rev-vdW-DF2 gives CH₂NC(CH₃)NC* + O* → CHNC(CH₃)NC* + OH* on Ru(0001) a C-H bond length in the transition state (breaking bond) of 1.38 Å, a H···O distance in the TS geometry (bond making) of 1.26 Å, a ν‡ (magnitude of the imaginary frequency, fixed slab) of 1529 cm^-1, a q_Bader(ads) at the TS of -1.44 e and a ZPVE correction to the forward barrier height of -0.16 eV.
rev-vdW-DF2 predicts that the reaction CHCCHCHCCH* → CHCCHCHCC* + H* on Mo(111) has a C-H bond length in the transition state (breaking bond) of 1.54 Å, a ν‡ (magnitude of the imaginary frequency, fixed slab) of 1010 cm^-1, a q_Bader(ads) at the TS of -2.95 e and a ZPVE correction to the forward barrier height of -0.12 eV.